Computed values

Q: What does PBEsol ΔSCF on r2SCAN+rVV10 geometries give for an N atom (bonded to 2 C and Ta; N-C 1.45 Å, N-Ta 1.94 Å; one of 2 alike) of intact adsorbed Ta(NMe2)5 on clean NiSi(010) (Pnma setting, b the shortest axis) (surface coverage 0.44 nm⁻²) (remark: its lab check passed, but had no case like this; the thin slab distorts; the surface is metastable, as it has a lower form; at best metastable, as a reacted form is lower; a charge-transfer final state, so the main line may lie higher)?
A: The core-level N 1s binding energy (from the Fermi level, calibrated to one measured line) is 399.41 eV.

Task: estimate the PBEsol ΔSCF on HSE06 geometries result for an added N atom (bonded to 3 Ge at 1.89 to 2.01 Å; 1.1 Å into the Ge from the interface) at a Ge dangling bond (backed by three Ge) with N in place of the Ge (charge 0; 1.1 Å into the Ge from the interface) in a stack of Al2O3/Ge(001) interface (remark: atoms' shifts narrowly missed their lab check; one small model of the interface).
Answer: core-level N 1s binding energy (from the valence band maximum of Ge, calibrated to one measured line) 397.09 eV

Q: What does HSE06 ΔSCF give for an added N atom (bonded to 1 Ga at 1.87 Å and 2 Hf at 1.98 to 2.06 Å; 0.8 Å into the amorphous HfO2 from the interface) at an O vacancy with 2 N in place of 2 O beside it (charge 0; 0.2 Å into the amorphous InGa3Zn2O8 from the interface) in a stack of a-HfO2/a-InGa3Zn2O8 stack (remark: atoms' shifts narrowly missed their lab check; one small model of the interface; includes a wider rearrangement of the stack; atoms move off their sites)?
A: The core-level N 1s binding energy (on a scale that puts the mean O 1s line of the amorphous HfO2 at 531 eV, calibrated to one measured line of each element) is 396.58 eV.

Task: estimate the HSE06 ΔSCF on r2SCAN+rVV10 geometries result for a surface N atom (bonded to 2 Si, and to Ru of the adsorbate; 0.2 Å below the adsorbate-free surface's top heavy atom) beside intact adsorbed RuCp2 on bare (0001) face of beta-Si3N4 (surface coverage 0.67 nm⁻²) (remark: its lab check passed, but had no case like this; the surface is metastable, as it has a lower form; partly dissociated, with a bond stretched by over 18%).
Answer: core-level N 1s binding energy (from the vacuum level of the adsorbate-free surface, calibrated to one measured line) 402.78 eV and core-level N 1s binding-energy shift (relative to the substrate's own line) 0.12 eV

Task: estimate the PBEsol ΔSCF on r2SCAN geometries result for an N atom (bonded to 6 Ti at 2.09 to 2.24 Å; 2.9 Å from the defect's centre; 4.4 Å into the electrode from the electrode's other outer plane) at O on N's site (4.4 Å into the electrode from the electrode's outer plane) in a stack of TiN(001)/monoclinic HfO2(010)/TiN(001) capacitor with excess oxygen (7.5 atoms/nm²) (remark: atoms' shifts narrowly missed their lab check; one small model of the interface).
Answer: core-level N 1s binding energy (from the Fermi level, calibrated to one measured line) 397.17 eV, core-level N 1s binding-energy shift (relative to the mean line inside the electrode without the defect) -0.12 eV, initial-state part of the N 1s shift (relative to the mean line inside the electrode without the defect) -0.11 eV and final-state (screening) part of the N 1s shift (relative to the mean line inside the electrode without the defect) -0.01 eV

Q: What does HSE06 ΔSCF on r2SCAN+rVV10 geometries give for an N atom (in a molecule with no bond to the surface; bonded to 2 C and Si; accepting an H bond from O) of intact adsorbed SiMe3(NEt2) on amorphous Al2O3 surface at a coverage of 7.2 OH per nm² (surface coverage 0.90 nm⁻²) (remark: its lab check passed, but had no case like this; one small patch, and a learned potential made the glass; the surface is metastable, as it has a lower form)?
A: The core-level N 1s binding energy (from the vacuum level of the adsorbate-free surface, calibrated to one measured line) is 403.65 eV.

Task: estimate the LAK ΔSCF on r2SCAN geometries result for an N atom (bonded to 5 Ta at 2.11 to 2.28 Å; 2.5 Å from the defect's centre; in the electrode's outer plane) at interstitial O (1.9 Å into the amorphous HfO2 from the electrode's outer plane) in a stack of TaN(001)/a-HfO2/TaN(001) stack with 4.8 extra O atoms per nm² (remark: atoms' shifts narrowly missed their lab check; one small model of the interface; the stack has a lower, rebuilt form; includes a wider rearrangement of the stack).
Answer: core-level N 1s binding energy (from the Fermi level, calibrated to one measured line) 397.57 eV and core-level N 1s binding-energy shift (relative to the mean line inside the electrode without the defect) -0.40 eV

Q: What does r2SCAN ΔSCF on r2SCAN+rVV10 geometries give for an N atom (bonded to 3 C; one of 2 alike) of intact adsorbed 1,3-dimethylimidazol-2-ylidene on hydroxylated anatase TiO2 (001) facet with 4.7 singly coordinated OH groups per nm² (surface coverage 0.78 nm⁻²) (remark: the real surface's full reconstruction is left out; at best metastable, as a reacted form is lower)?
A: The core-level N 1s binding energy (from the vacuum level of the adsorbate-free surface, calibrated to one measured line) is 406.41 eV.

Task: estimate the RPBE ΔSCF on r2SCAN+rVV10 geometries result for an N atom (in C12H33HfN4, which has no bond to the surface; bonded to 2 C and Hf; one of 3 alike) of reacted Hf(NEtMe)4 (turned into C12H33HfN4 (with H from the slab, with no bond to the surface)) on Ru(0001) with 1 ML of H in fcc sites (surface coverage 0.63 nm⁻²) (remark: its lab check passed, but had no case like this; other products may be lower; the hole is probably overscreened in this small cell).
Answer: core-level N 1s binding energy (from the Fermi level, calibrated to one measured line) 398.95 eV

Q: What does HSE06 ΔSCF on r2SCAN+rVV10 geometries give for an N atom (in H8NSi3; bonded to 3 Si, and to Ga of the surface) of reacted trisilylamine (split into H8NSi3 (on Ga and O) and H (on Ga)) on bare (010) face of beta-Ga2O3 (surface coverage 0.73 nm⁻²) (remark: its lab check passed, but had no case like this; the surface is metastable, as it has a lower form; other products may be lower)?
A: The core-level N 1s binding energy (from the vacuum level of the adsorbate-free surface, calibrated to one measured line) is 405.07 eV.

Task: estimate the HSE06 ΔSCF on r2SCAN+rVV10 geometries result for an N atom (bonded to 2 H and C, and to Si of the surface; donating an H bond to O) of intact adsorbed (3-aminopropyl)triethoxysilane on dried amorphous SiO2, with strained, exposed Si and 1.4 free OH per nm² (coverage 0.69 per nm²) (remark: its lab check passed, but had no case like this; one small patch, and a learned potential made the glass; the surface is metastable, as it has a lower form).
Answer: core-level N 1s binding energy (from the vacuum level of the adsorbate-free surface, calibrated to one measured line) 407.02 eV

Task: estimate the r2SCAN ΔSCF on r2SCAN+rVV10 geometries result for an N atom (bonded to 2 C and Hf; one of 4 alike) of intact adsorbed Hf(NEtMe)4 on (2×1)-reconstructed Si(100) surface with one Si–OH and one Si–H per dimer, all Si–OH on the same side of the row (surface coverage 0.42 nm⁻²) (remark: its lab check passed, but had no case like this; the surface is metastable, as it has a lower form; at best metastable, as a reacted form is lower).
Answer: core-level N 1s binding energy (from the vacuum level of the adsorbate-free surface, calibrated to one measured line) 402.33 eV

Task: estimate the PBEsol ΔSCF on r2SCAN+rVV10 geometries result for an N atom (bonded to 3 C, and to Zr of the surface) of intact adsorbed NMe3 on hydroxylated monoclinic ZrO2(-111) surface (4.5 bridging OH/nm²) (surface coverage 0.75 nm⁻²) (remark: its lab check passed, but had no case like this).
Answer: core-level N 1s binding energy (from the vacuum level of the adsorbate-free surface, calibrated to one measured line) 404.62 eV

Task: estimate the PBEsol ΔSCF on r2SCAN+rVV10 geometries result for a surface N atom (bonded to 2 H and Al, and to Al of the adsorbate; donating 2 H bonds to N; level with the adsorbate-free surface's top heavy atom) beside the adsorbed product of the step N-AlEt2* + N2H4 → N-AlEt(NHNH2)* + C2H6 (earlier: AlEt3 monomer binds at N-H and loses Et as C2H6) on AlN(10-10), with one NH2 on each top Al and one H on each top N (coverage 1.08 per nm²) (remark: its lab check passed, but had no case like this; the product may have lower forms).
Answer: core-level N 1s binding energy (from the vacuum level of the adsorbate-free surface, calibrated to one measured line) 402.61 eV and core-level N 1s binding-energy shift (relative to the substrate's own line) 1.67 eV

Task: estimate the r2SCAN ΔSCF on r2SCAN+rVV10 geometries result for a surface N atom (bonded to 5 Ti, and to Si of the adsorbate; 0.1 Å above the adsorbate-free surface's top heavy atom) beside intact adsorbed SiH3Cl on bare TiN(100) (coverage 0.86 per nm²) (remark: its lab check passed, but had no case like this; at best metastable, as a reacted form is lower).
Answer: core-level N 1s binding energy (from the Fermi level, calibrated to one measured line) 397.25 eV, core-level N 1s binding-energy shift (relative to the substrate's own line) 0.03 eV, initial-state part of the N 1s shift (relative to the substrate's own line) -0.04 eV and final-state (screening) part of the N 1s shift (relative to the substrate's own line) 0.07 eV

Task: estimate the PBEsol ΔSCF on r2SCAN+rVV10 geometries result for an N atom (bonded to 2 H and C, and to Si of the surface) of intact adsorbed aniline on clean 4H-SiC(11-20) surface (surface coverage 0.93 nm⁻²).
Answer: core-level N 1s binding energy (from the vacuum level of the adsorbate-free surface, calibrated to one measured line) 405.72 eV

Q: What does RPBE ΔSCF on r2SCAN+rVV10 geometries give for an N atom (bonded to 2 C and Zr; N-C 1.45 to 1.46 Å, N-Zr 2.08 Å) of intact adsorbed Zr(NEtMe)4 on pristine Cu(111) (surface coverage 0.67 nm⁻²) (remark: its lab check passed, but had no case like this; the hole is probably overscreened in this small cell; a charge-transfer final state, so the main line may lie higher)?
A: The core-level N 1s binding energy (from the Fermi level, calibrated to one measured line) is 397.87 eV.

Task: estimate the r2SCAN ΔSCF on r2SCAN+rVV10 geometries result for an N atom (in C12H33HfN4; bonded to 2 C and Hf; N-C 1.47 Å, N-Hf 2.11 Å) of reacted Hf(NEtMe)4 (turned into C12H33HfN4 (with H from the slab, on O)) on bixbyite-phase In2O3(111) after hydroxylation, with 3.4 OH/nm² in bridging positions (surface coverage 0.56 nm⁻²) (remark: its lab check passed, but had no case like this; other products may be lower).
Answer: core-level N 1s binding energy (from the vacuum level of the adsorbate-free surface, calibrated to one measured line) 402.57 eV

Q: What does PBEsol ΔSCF on r2SCAN+rVV10 geometries give for an N atom (bonded to 2 C and Zr) of intact adsorbed Zr(NMe2)4 on pristine W(110) (surface coverage 0.88 nm⁻²) (remark: its lab check passed, but had no case like this; at best metastable, as a reacted form is lower; the hole is probably overscreened in this small cell; a charge-transfer final state, so the main line may lie higher)?
A: The core-level N 1s binding energy (from the Fermi level, calibrated to one measured line) is 398.26 eV.

Q: What does LAK ΔSCF on r2SCAN geometries give for an N atom (bonded to 5 Ti at 2.04 to 2.22 Å; 3.7 Å from the defect's centre; in the electrode's outer plane) at La on Si's site (2.9 Å into the amorphous SiO2 from the electrode's outer plane) in a stack of TiN(001)/a-SiO2/TiN(001) stack with 1.7 extra O atoms per nm² (remark: atoms' shifts narrowly missed their lab check; one small model of the interface; atoms move off their sites)?
A: The core-level N 1s binding energy (from the Fermi level, calibrated to one measured line) is 396.57 eV and the core-level N 1s binding-energy shift (relative to the mean line inside the electrode without the defect) is -0.60 eV.

Q: What does RPBE ΔSCF on r2SCAN+rVV10 geometries give for an N atom (bonded to 2 N, and to Ta of the surface) of intact adsorbed benzotriazole on clean cubic TaN(100) in a distorted geometry (surface coverage 0.65 nm⁻²) (remark: its lab check passed, but had no case like this; the thin slab distorts; the surface is metastable, as it has a lower form; the slab is probably too thin, so it may be 0.4 eV off)?
A: The core-level N 1s binding energy (from the Fermi level, calibrated to one measured line) is 399.16 eV and the core-level N 1s binding-energy shift (relative to the substrate's own line) is 0.71 eV.